Q: What does HSE06 give for O interstitial near the amorphous SiO2/amorphous InGaZnO4 interface (3.7 Å into the amorphous InGaZnO4 from interface 1, bonded to 1 O at charge +2, bonded to 2 Ga + 1 In at charge -2) (remark: one site in one model; a metastable level; the glass itself may hold the carrier; includes a wider rearrangement of the stack; not converged with the cell's size; its depth differs with its charge; this method missed its lab check)?
A: The -1/-2 CTL referenced to the VBM of amorphous SiO2 is 2.06 eV and the (-1/-2) charge transition level below the CBM of amorphous SiO2 is 5.41 eV.